| compound | symmetry | method | largest site-resolved magnetic moment [μB] | magnetization [T] | energy by which FM order is favored over the best competing order [meV per magnetic atom] |
|---|---|---|---|---|---|
| VS2I2 | P-1, #2 | r²SCAN+rVV10 | 1.06 | 0.00 | -91 |